Simulation summary

crystal & space group & functional & result \\
\hline
SnAlLuO$_5$ & #55 & an optimally tuned hybrid (PBE-based, with a spin-orbit correction) & excess of the minimum direct energy gap over E$_g$ as predicted by the optimally tuned hybrid 0.10 eV \\
In$_2$ScLiF$_6$ & #225 & an optimally tuned hybrid (PBE-based, with a spin-orbit correction) & excess of the minimum direct energy gap over E$_g$ as predicted by the optimally tuned hybrid 0.00 eV \\
CaLi$_2$TeI$_2$ & #139 & an optimally tuned hybrid (PBE-based, with a spin-orbit correction) & excess of the minimum direct energy gap over E$_g$ as predicted by the optimally tuned hybrid 0.02 eV \\
CuCaTeF & #129 & an optimally tuned hybrid (PBE-based, with a spin-orbit correction) & excess of the minimum direct energy gap over E$_g$ as predicted by the optimally tuned hybrid 0.11 eV \\
ZrCs$_2$Cl$_6$ & #225 & an optimally tuned hybrid (PBE-based, with a spin-orbit correction) & excess of the minimum direct energy gap over E$_g$ as predicted by the optimally tuned hybrid 0.00 eV \\
CdLi$_4$P$_2$ & #25 & an optimally tuned hybrid (PBE-based, with a spin-orbit correction) & excess of the minimum direct energy gap over E$_g$ as predicted by the optimally tuned hybrid 0.13 eV \\
beta-Mg3As2 & P-3m1 & an optimally tuned hybrid (PBE-based, with a spin-orbit correction) & excess of the minimum direct energy gap over E$_g$ as predicted by the optimally tuned hybrid 0.17 eV \\
TeO$_2$ & #43 & an optimally tuned hybrid (PBE-based, with a spin-orbit correction) & excess of the minimum direct energy gap over E$_g$ as predicted by the optimally tuned hybrid 0.59 eV \\
SrZnAsF & P4/nmm & an optimally tuned hybrid (PBE-based, with a spin-orbit correction) & excess of the minimum direct energy gap over E$_g$ as predicted by the optimally tuned hybrid 0.00 eV \\
TiCdCs$_2$Se$_4$ & #70 & an optimally tuned hybrid (PBE-based, with a spin-orbit correction) & excess of the minimum direct energy gap over E$_g$ as predicted by the optimally tuned hybrid 0.01 eV \\
AuZnCsCl$_4$ & #5 & an optimally tuned hybrid (PBE-based, with a spin-orbit correction) & excess of the minimum direct energy gap over E$_g$ as predicted by the optimally tuned hybrid 0.74 eV \\
Ga$_3$Ge$_4$P$_3$ & #44 & an optimally tuned hybrid (PBE-based, with a spin-orbit correction) & excess of the minimum direct energy gap over E$_g$ as predicted by the optimally tuned hybrid 0.24 eV \\
Si$_{12}$O$_{23}$ & #1 & an optimally tuned hybrid (PBE-based) & excess of the minimum direct energy gap over E$_g$ as predicted by the optimally tuned hybrid 0.00 eV; tuned amount of Fock exchange in the short range 51.8 %; WF spread Ω for the orbital used to tune the hybrid 2.33 Å² \\
delafossite GaCuO$_2$ & - & an optimally tuned hybrid (PBE-based, with a spin-orbit correction) & excess of the minimum direct energy gap over E$_g$ as predicted by the optimally tuned hybrid 1.36 eV \\
CdTeO3 & Pnma & an optimally tuned hybrid (PBE-based, with a spin-orbit correction) & excess of the minimum direct energy gap over E$_g$ as predicted by the optimally tuned hybrid 0.20 eV \\
chalcopyrite GaLiTe$_2$ & - & an optimally tuned hybrid (PBE-based, with a spin-orbit correction) & excess of the minimum direct energy gap over E$_g$ as predicted by the optimally tuned hybrid 0.15 eV \\
PbLi$_2$GeS$_4$ & #121 & an optimally tuned hybrid (PBE-based, with a spin-orbit correction) & excess of the minimum direct energy gap over E$_g$ as predicted by the optimally tuned hybrid 0.04 eV \\
Rb2WS4 & Pnma & an optimally tuned hybrid (PBE-based, with a spin-orbit correction) & excess of the minimum direct energy gap over E$_g$ as predicted by the optimally tuned hybrid 0.00 eV \\
Sc$_2$CaO$_4$ & #227 & an optimally tuned hybrid (PBE-based) & excess of the minimum direct energy gap over E$_g$ as predicted by the optimally tuned hybrid 0.23 eV; tuned amount of Fock exchange in the short range 27.6 %; WF spread Ω for the orbital used to tune the hybrid 1.13 Å² \\
Mg$_2$Cu$_2$Se$_3$ & #166 & an optimally tuned hybrid (PBE-based, with a spin-orbit correction) & excess of the minimum direct energy gap over E$_g$ as predicted by the optimally tuned hybrid 0.18 eV \\
RaHgTeS & Cmc21 & an optimally tuned hybrid (PBE-based, with a spin-orbit correction) & excess of the minimum direct energy gap over E$_g$ as predicted by the optimally tuned hybrid 0.00 eV \\
K4S3Cl2 & Cmc21 & an optimally tuned hybrid (PBE-based) & excess of the minimum direct energy gap over E$_g$ as predicted by the optimally tuned hybrid 0.05 eV; tuned amount of Fock exchange in the short range 44.4 %; WF spread Ω for the orbital used to tune the hybrid 4.89 Å² \\
double perovskite ScKCs$_2$Cl$_6$ & - & an optimally tuned hybrid (PBE-based, with a spin-orbit correction) & excess of the minimum direct energy gap over E$_g$ as predicted by the optimally tuned hybrid 0.00 eV \\
Al$_2$Ga$_4$O$_9$ & #12 & an optimally tuned hybrid (PBE-based, with a spin-orbit correction) & excess of the minimum direct energy gap over E$_g$ as predicted by the optimally tuned hybrid 0.06 eV \\